Calculated properties

clean adatom-covered Ge(111)-(2×2) surface, reaction Si3H8(g) → Si3H7* + H* (dissociative adsorption; Si3H7 goes to the Ge rest atom and H to the Ge adatom) at an adatom and the nearest rest atom (bare Ge and bare Ge), surface cell area 1.66 nm² / r²SCAN+rVV10 / Si-Ge bond length of the newly formed bond in the product: 2.39 Å / H-Ge bond length of the newly formed bond in the product: 1.55 Å
elemental silicon (Si), Zn–Na defect pair (Zn$_{Si}$–Na$_{i}$), charge 0, spin 1/2, about Cs symmetry, nucleus: Si with 4 Si at 2.35 to 2.36 Å, 3.75 Å from the atom with the most spin, mean of 2 alike / HSE06 hybrid DFT (remark: probably depends on the cell's size) / site spin magnetisation (Voronoi-cell integration): 0.035 electrons / s-projected spin magnetization within the atom's PAW sphere: 0.002 electrons / l = 1 component of the spin population in the atom's PAW sphere: 0.015 electrons / atomic d spin population ρ$_d$ (PAW sphere): 0.001 electrons
a regular Si-N bond near the interface of Si3N4 on Si(001), 1.8 Å into the amorphous Si3N4 from interface 1, total charge 0, reaction: among the atoms of Si-N + H2, a step that breaks H-H and forms Si-H, Si-H and N-H / HSE06 + transition-state theory with a kT/h prefactor (remark: one path at one site in one model; a more direct path may be much lower; not checked against measurements) / log10 of the forward rate constant (s⁻¹) from the ZPE-corrected barrier at 125 °C: -6.4 / log10 of the forward rate constant (s⁻¹) from the ZPE-corrected barrier at 400 °C: 1.7 / decadic logarithm of the ZPVE-corrected rate constant of the reverse reaction in s⁻¹ at 125 °C: 8.3 / decadic logarithm of the ZPVE-corrected rate constant of the reverse reaction in s⁻¹ at 400 °C: 10.4
WPt2 (space group Immm) / r²SCAN + Boltzmann transport (remark: this method missed its lab check) / a-axis phonon-limited resistivity at 295 K: 9.17 uOhm cm / ρ$_{ph}$ along the b axis at 295 K: 19.5 uOhm cm / c-axis phonon-limited resistivity at 295 K: 36.6 uOhm cm / directionally averaged electron-phonon resistivity at 295 K: 16.0 uOhm cm
CHCHCC(ads) → C$_2$H$_2$(ads) + C2(ads) on mixed-terminated (Co/Si) CoSi$_2$(110) / optB88-vdW//rev-vdW-DF2 (remark: the same calculation in rev-vdW-DF2 missed its lab check) / transition-state energy relative to the adsorbed reactant: 1.11 eV
dissociation of adsorbed MoOI$_2$ into adsorbed MoOI and I on Mo/Si-terminated tetragonal MoSi$_2$(110) / r²SCAN+rVV10//rev-vdW-DF2 (remark: this method puts whole depositions too far uphill) / reaction energy with each species adsorbed separately: 0.38 eV
In-doped 4H-SiC (P6₃mc, 0.781% of C sites substituted, 3.8×10²⁰ cm⁻³), neutral impurity under periodic boundary conditions, hexagonal-layer site surrounded by 4 Si, site-symmetry group 3m, cell held at the undoped r2SCAN lattice, without spin-orbit coupling / LAK on r²SCAN geometries (remark: not checked against measurements; another form is close in energy, and other methods may prefer it) / calculated mean energy of the lowest minority-spin In p level in the gap (above the valence band edge): 1.24 eV / calculated bottom of the lowest minority-spin In p level in the gap (above the valence band edge): 1.22 eV / calculated top of the lowest minority-spin In p level in the gap (above the valence band edge): 1.26 eV / filling of the lowest minority-spin In p level in the gap: 100 % / share on In of the lowest minority-spin In p level in the gap: 31 %
Ga-Zn-O in the amorphous phase (Ga:Zn at. ratio 1:5), Ga atom (bonded to 5 O; to 4 O without the defect; 3.72 Å from the defect) at an O vacancy holding two H (charge 0; as two H on metals; the missing O was bonded to 1 Ga and 3 Zn; nearest metals Zn at 1.6 Å, Ga at 2.0 Å, Zn at 2.2 Å, Zn at 2.3 Å and Ga at 3.3 Å) / r2SCAN meta-GGA (remark: not checked against measurements; a learned potential made the glass; with the core hole its sign may differ) / Ga 1s binding energy shift without final-state effects, relative to the Ga average in the defect-free film: 0.28 eV / ΔE$_B$(Ga 1s, initial state) with respect to the same site in the defect-free cell: 0.19 eV